cubic intermetallic SrLi3 (Pm-3m) | SCAN (remark: doubtful: it includes the strain energy of another functional's geometry) | energy of mixing from Sr and Li in the Fm-3m structure: 94.26 meV/atom